* platinum dialuminide (PtAl2) in #225, Os diffusion by exchange with a vacancy, substitutional on the Al site, paired with V_Al: RPBE on r2SCAN geometries (remark: the same calculation in r2SCAN missed its lab check) E_a for diffusion at constant c_v 1.46 eV
* gas-phase protolysis Cu(P(CH3)3)(acac) + HI → Cu(P(CH3)3)I + Hacac, Hacac: acetylacetone (enol), acac: acetylacetonate: r2SCAN-D4//ωB97X-D3(BJ) (remark: the same calculation in ωB97M-V missed its lab check on transition metals' reaction enthalpies) ΔH of reaction at 298 K -64.2 kJ mol⁻¹
* carbon (C) in #227, substitutional Mg atom (MgC), total spin moment of 3 μB in the +1 charge state and 2 μB in the 0 charge state: HISS (remark: this method missed its lab check) transition level ε(1+/0) measured from the VBM 1.59 eV, transition level ε(1+/0) measured down from the CBM 4.43 eV
* amorphous phase of In-Ga-Zn-O with 1:1:4 cation stoichiometry, O atom (neighbours Ga at 1.86 Å (which has 4 O), Zn at 1.93 Å (4 O), In at 2.13 Å (3 O); 2.64 Å from the defect) at an O vacancy (charge 0; the missing O was bonded to 1 In and 2 Zn; nearest metals Zn at 1.6 Å, Zn at 1.7 Å, In at 1.8 Å, Zn at 2.8 Å and In at 3.0 Å): r2SCAN with a full core hole (remark: such values missed their lab check; a learned potential made the glass) ΔE_onset (O K-edge XAS, relative to the same atom without the defect) -0.16 eV, O K-edge NEXAFS centroid shift referenced to the same atom without the defect -0.08 eV
* magnesium oxide (MgO), interstitial C atom (C_i), charge state +4: r2SCAN d(C–O) for the 4 closest O atoms 1.41 Å, k_stretch(C–O) for the 4 nearest O atoms 11.5 eV/Å², d(C–Mg) for the 4 closest Mg atoms 2.21 Å, k_stretch(C–Mg) for the 4 nearest Mg atoms 7.5 eV/Å²
* H2O* on Cl-precovered Ir(111), 7.8 Cl nm⁻², slab area 1.03 × 10⁻¹⁴ cm² per cell: rev-vdW-DF2 (remark: the layer rearranges into a higher form than its reference, and a lower one may exist; the search may have missed a lower arrangement of the layer) closest O(ads)–Ir(surf) contact 2.13 Å, d_O–H of the adsorbed species 1.00 Å
* IGZO (InGaZnO4) in #10, Rh-for-Ga substitution (RhGa), Ga and Zn ordered in rows, charge 0, spin 1, about Cs symmetry, nucleus: Ga with 5 O at 1.90 to 2.08 Å, 3.07 Å from the atom with the most spin: DD-PBE0 on HSE06 geometries ⁶⁹Ga quadrupole coupling constant 9.42 MHz, local spin population from Voronoi analysis -0.002 electrons
* polar orthorhombic (Pca21) HfO2 with La on 6.25% of the cation sites, compensating vacancies on 1.56% of the O sites and uncompensated vacancies on 3.12% of the O sites, stress-free, one quasi-random Hf30La2O61 cell, uniform polarization reversal with oxygen crossing the cation planes, through Pbcm: r2SCAN+rVV10 (remark: not checked against measurements; an electronic state is unsure) energy of the switched state relative to the initial state, with the dopant sites unchanged 8.0 meV per formula unit, half of the polarisation reversal 2P_s along the c-axis 70.4 μC cm⁻²
* Nb on Hf's site near the interface of monoclinic HfO2(001) on amorphous SiO2, depth 1.0 Å into m-HfO2 measured from interface 2, 7 O neighbours: HISS (remark: one site in one model; shallow levels aren't counted) stable charge state (E_F at VBM of monoclinic HfO2) 1 e, lowest-formation-energy charge state for E_F at the conduction band edge of m-HfO2 -1 e
* FeF3(01-12) surface at its five-coordinated site, reaction Fe(acac)* + F* + Sn(acac)2(g) → Fe(acac)2* + SnF(acac)(g) at a top Fe atom (originally bonded to 5 F), periodic surface cell, 1.33 nm² in area: rev-vdW-DF2//r2SCAN+rVV10 (remark: not checked against measurements; a state may be metastable; crowded by its periodic images) ΔE_rxn for the ligand-uptake step 0.27 eV
* amorphous In-Zn mixed oxide with a molar In-to-Zn ratio of 1:5, O atom (bonded to 1 In and 3 Zn; 3.00 Å from the defect) at an O vacancy (charge +2; the missing O was bonded to 1 In and 3 Zn; nearest metals Zn at 2.2 Å, In at 2.3 Å, Zn at 2.3 Å, Zn at 2.5 Å and Zn at 3.3 Å): HSE06 on r2SCAN geometries (remark: such values missed their lab check; a learned potential made the glass) ¹⁷O C_Q -2.17 MHz
* monoclinic hafnium oxide, pair made of a N-for-O substitution and a Ta-for-Hf substitution (NO–TaHf), charge 0, on the O site with 4 Hf at 2.14 to 2.25 Å, atom: Hf with 6 O at 2.04 to 2.27 Å and 1 N at 2.17 Å, 2.2 Å from the defect: r2SCAN ΔSCF (remark: such values missed their lab check, which had only other elements; the frozen core may make Hf's shifts 10 to 20% too large) Hf 4f core-level binding energy shift from the defect-free crystal -0.32 eV, initial-state Hf 4f binding-energy shift with respect to the pristine crystal -0.21 eV, core-hole screening component of the hafnium 4f XPS chemical shift vs. the defect-free crystal -0.11 eV
* 2H-molybdenum ditelluride, interstitial Ag atom (Ag_i), chemical potentials referenced to the elemental phases: rev-vdW-DF2 with HSE06 band edges (remark: a lower state may be missing; not checked against measurements) E_form (E_F at midgap) 1.39 eV, equilibrium charge state for a mid-gap Fermi level 1 e
* aluminum arsenide (AlAs) in #216, recoil event initiated on the aluminum sublattice, PKA bonded to 4 As, 144-atom supercell, 0 K, recoil along [0.27 -0.77 1], 48° from the direction to a bonded neighbor, impact parameter 1.0 Å relative to the Al atom 3.9 Å ahead: r2SCAN molecular dynamics (remark: not checked against measurements; from the kinematics of one head-on collision with a free atom) minimum incident Xe ion energy to transfer the threshold displacement energy (any surviving defect) 18.4 eV, threshold electron energy for any lasting knock-on damage 115 keV
* amorphous phase of In-Ga-Zn-O with 5:1:6 cation stoichiometry, In atom (bonded to 6 O; 2.55 Å from the defect) at interstitial H (charge +1; as a hydroxyl; nearest metals In at 2.6 Å, In at 2.7 Å, In at 2.7 Å, Zn at 2.9 Å and Ga at 2.9 Å): r2SCAN (remark: such values missed their lab check, which had only other elements; a learned potential made the glass; includes a lasting rearrangement of the glass) indium-115 quadrupolar coupling C_Q 129 MHz, quadrupolar asymmetry 0.52
* rearranged configuration of clean monoclinic ZrO2(001) after HF adsorption at 16.8 molecules/nm², periodic surface cell, 1.07 nm² in area: r2SCAN+rVV10 (remark: a rebuilt layer, which a real surface needn't reach) average Bader charge of added F bonded to 2 Zr, at least one of which lies more than 0.6 Å above it -0.77 e, average F-Zr bond length for added F bonded to 2 Zr (at least one of them more than 0.6 Å above the F) 2.181 Å